Calculated properties

Calculations on an atomically thin sheet of TaGeTe4 (Cmc21) (2-layer) with r²SCAN+D3(BJ) yield a mean density of states in a window of roughly ±0.2 eV centred on E_F of 0.408 states/eV per atom.
With DFT (r2SCAN), we obtain for a Sr atom occupying a La lattice site (Sr_La) in La2Rh4AgSb3 (P-4m2) (1/8 substitution) an a of 4.402 angstrom, a unit-cell parameter c of 10.99 angstrom, a doped-site bond distance d_avg, averaged over the 16 nearest neighbours of 3.449 angstrom and a ΔV/V (per-atom volumes) of 0.142 %.
With DFT (PBEsol), we obtain for a neutral Cr-on-Ru antisite defect (Cr_Ru) in Cr2Ru (Fd-3m) (24-atom supercell) a mean density of states in a window of roughly ±0.4 eV centred on E_F of 0.943 states/eV per atom.
Calculations on W substituting for Mo in Mo3Zn (Pm-3n) (1 in 24) with DFT (PBEsol) yield a substitution energy of 0.20 eV.
With DFT (r2SCAN), we obtain for Ti2NiAu (P4mm) an a of 3.167 angstrom and a unit-cell parameter c of 6.021 angstrom.
Calculations on neutral Cu in an interstitial position (Cu_i) in ScGeSbTe4 (Cm) (vs. pure elements, 42 atoms/cell) with DFT (r2SCAN) yield a formation energy E_f of 0.16 eV.
Calculations on the (100) surface of Lu2Te3 (Fddd) (8.4 Å film) with WC yield an electron affinity of 3.92 eV.
Calculations on a (10-10) slab of PdSn (P63/mmc) (14.1 Å thick) with DFT (r2SCAN) yield an average nearest-neighbor distance of 2.700 angstrom, a slab thickness between the outermost nuclei of 12.49 angstrom and a minimum interatomic distance of 2.675 angstrom.
With N12, we obtain for In6N3PAs2 (P31m) (remark: doubtful: it includes the strain energy of another functional's geometry) a formation energy from the elements of 0.23 eV atom⁻¹.
Calculations on a neutral Ba vacancy in Ba2Ir3AgSn4 (P-4m2) (30-atom cell) with DFT (PBEsol) yield a mean density of states in a window of roughly ±0.4 eV centred on E_F of 0.671 states/eV per atom.
Calculations on an Y atom occupying a Ca lattice site (Y_Ca) in CaBiO2I (I4mm) (1/5 substitution) with MS2 (remark: doubtful: it includes the strain energy of another functional's geometry) yield a substitution energy of -0.39 eV.
With SCAN, we obtain for BiTaO4 (P-1) (remark: doubtful: it includes the strain energy of another functional's geometry) a formation energy from the elements of -2.40 eV atom⁻¹.
Calculations on Pt substituting for Pd (site 6 of 7) in Pd13B2 (P-1) (1 in 26) with hybrid DFT (HSE06) yield a mean density of states in a window of roughly ±0.4 eV centred on E_F of 0.608 states/eV per atom.
Calculations on a film with its surfaces parallel to the (110) planes of Sc2CoGa (thickness ≈ 9 Å, Cu substituted for the outermost Ga) with HSEsol yield a vacuum work function of 3.56 eV.
Calculations on ScCu5Ga6Si (P1) (middle impurity pair) with r²SCAN+D3(BJ)-ATM+SOC (remark: doubtful: it includes the strain energy of another functional's geometry) yield an energy of the pair relative to the two isolated defects of -0.066 eV.
With DFT (PBEsol), we obtain for a film with its surfaces parallel to the (10-10) planes of Zr6AlAs2 (thickness ≈ 13 Å, indices referred to the ordered cell, Sc substituted for the outermost Zr) a mean density of states in a window of roughly ±0.2 eV centred on E_F of 0.780 states/eV per atom.
With AM05, we obtain for a neutral Al-on-Ti antisite (next to 2 Al and 10 Ti) in Ti7Al (Fm-3m) (32-atom cell, Ti-rich) (remark: doubtful: it includes the strain energy of another functional's geometry) a formation energy E_f of -0.18 eV.
Calculations on a (100) slab of MgAuCu2 (I4/mmm) (3.9 Å thick) with DFT (PBEsol) yield a specific surface energy of 1.32 J m⁻².
Calculations on a Zr atom occupying an Y lattice site (Zr_Y) in YPb2SbO6 (C2/m) (1/4 substitution) with DFT (r2SCAN) yield an a of 10.03 angstrom, a b-axis length of 5.837 angstrom, a unit-cell parameter c of 5.944 angstrom, a doped-site bond distance d_avg, averaged over the 6 nearest neighbours of 2.123 angstrom and a ΔV/V (per-atom volumes) of -0.971 %.
Calculations on a neutral O vacancy (V_O) in Y2ScInO (P4/mmm) (30-atom supercell) with DFT (r2SCAN) yield a mean density of states in a window of roughly ±0.4 eV centred on E_F of 0.735 states/eV per atom.
Calculations on an O atom occupying a B lattice site (O_B) in Fe5Al3B2 (P4/mbm) (x_O = 12.5%) with PBEsol+DMFT yield a maximum dynamically screened moment of a d shell in the paramagnetic state of 0.770 μB and a largest instantaneous d-shell magnetic moment of 1.855 μB.
With r²SCAN+SOC, we obtain for Au6CuAgSn6 (R3) a formation energy from the elements of -0.04 eV atom⁻¹.
With SCAN+rVV10, we obtain for the neutral B self-interstitial (B_i) in Zr2MoB6 (P6/mmm) (vs. pure elements, 27 atoms/cell) (remark: doubtful: it includes the strain energy of another functional's geometry) a formation energy E_f of 4.20 eV.
Calculations on a neutral O vacancy (V_O) in KRuTeO6 (P312) (27-atom supercell) with DFT (r2SCAN) (remark: not the ground state) yield a mean radial displacement of the defect's first coordination shell (positive outward) of 0.127 angstrom and a largest atomic shift in the host crystal of 0.535 angstrom.